Computed values

We ran DFT-r2SCAN on UGeSe (I4/mmm) and found that its formation energy from the elements is -1.08 eV/atom. When LiIO4 (Cmmm) is calculated with DFT-r2SCAN, the formation energy from the elements is -0.66 eV/atom. When GeB2O5 (C2221) is calculated with DFT-PBE, the formation energy from the elements is -2.09 eV/atom. We ran r2SCAN+U on Na2Ac2V3O10 (I4mm) and found that its formation energy from the elements is -2.84 eV/atom. We ran DFT-PBE on B2 ScMg (Pm-3m) and found that its formation energy from the elements is -0.04 eV/atom. When C14 ReBe2 is calculated with DFT-PBE, the formation energy from the elements is -0.37 eV/atom. When LiAcTeF2 (R-3m) is calculated with DFT-HSE06, the formation energy from the elements is -3.02 eV/atom. When LuAcWO6 (P-6c2) is calculated with DFT-r2SCAN, the formation energy from the elements is -3.22 eV/atom. When LaAgAs2 (P21/m) (non-spin-polarized) is calculated with DFT-r2SCAN, the formation energy from the elements is -0.96 eV/atom. We ran DFT-PBE on L21 TmAu2In and found that its formation energy from the elements is -0.71 eV/atom. When Sr2CoRhO6 (P-1) is calculated with r2SCAN+U, the formation energy from the elements is -1.95 eV/atom. When HgTe (F-43m) is measured, the formation enthalpy is -7.6 kcal/mol (298 K). When HgTe (mercury telluride) (Pnma) is calculated with DFT-r2SCAN, the formation energy from the elements is -0.12 eV/atom. When NaMnZr2F11 (C2/m) is calculated with r2SCAN+U, the formation energy from the elements is -3.73 eV/atom. When Cs3Bi2I6Cl3 (P-3m1) is calculated with DFT-r2SCAN, the formation energy from the elements is -1.30 eV/atom. When MnNiRuSi (F-43m) is calculated with DFT-r2SCAN, the formation energy from the elements is -0.47 eV/atom. We ran DFT-r2SCAN on OsAsTe (P21212) and found that its formation energy from the elements is -0.21 eV/atom.